Calculated properties

Q: What does AM05 give for BaBiInS5Sr in Cmc21 (remark: doubtful: it includes the strain energy of another functional's geometry)?
A: The formation enthalpy is -1.36 eV atom⁻¹.

Q: What does PET-OMat-S (machine-learned potential) give for ordered Hf0.5Ti0.5Ni2 in F-43m?
A: The polycrystalline longitudinal sound velocity is 5.339 km/s, the aggregate shear-wave velocity V_S is 2.737 km/s and the θ_D from the mean sound velocity is 387.3 K.

Q: What does optB88-vdW give for CHf3N2Zr in I4mm (fixed Hf3NbCN2 cell)?
A: The density of electronic states g(E) within roughly 0.2 eV on either side of the Fermi level is 0.490 states/eV per atom.

Task: estimate the PET-OMAD-S (machine-learned potential) result for Pd4Au in Immm (remark: without LO-TO splitting).
Answer: ω_max(Γ) 208 cm^-1

Task: estimate the PET-OMAD-S (machine-learned potential) result for CaCu2SiS4 in I-42m.
Answer: B_0 64 GPa

Task: estimate the PET-OMat-S (machine-learned potential) result for BeTe2Zn in P3m1 (under biaxial strain of -2.25% in the (0001) plane).
Answer: lattice thermal conductivity at 300 K, averaged over x, y and z 18.81 W m-1 K-1, lattice thermal conductivity κ_⊥ (normal to c) at 300 K 20.26 W m-1 K-1, c-axis phonon thermal conductivity κ_ph at T = 300 K 15.92 W m-1 K-1 and mean phonon thermal conductivity κ_ph at 300 K, excluding phonon-isotope scattering 20.48 W m-1 K-1

Task: estimate the vdW-DF-C09 result for GaAlSb2 in C2/m.
Answer: formation enthalpy -0.02 eV atom⁻¹

Q: What does PET-OMat-S (machine-learned potential) give for Al8CuHg3 in Pm-3m?
A: The mean atomic volume is 19.5 Å³/atom.

Q: What does MS1 give for AgTiZr2 in P4/mmm (fixed Zr2TiCu cell) (remark: doubtful)?
A: The average v_F is 2.968 10⁵ m/s.

Task: estimate the r²SCAN result for Cu2Ga2MgY in P-3m1.
Answer: ρ_ph(300 K) in the ab plane 14.07 μΩ cm, phonon-induced electrical resistivity in the c direction at 300 K 26.45 μΩ cm, electron-phonon mass enhancement parameter λ 0.476 and mean free path l_e of conduction electrons at 300 K 6.974 nm

Q: What does HSE06 give for MnP2RhSr in I-4m2?
A: The formation enthalpy is -0.62 eV atom⁻¹.

Q: What does r²SCAN give for Cs2F6KNa3 in C2?
A: The formation enthalpy is -2.87 eV atom⁻¹.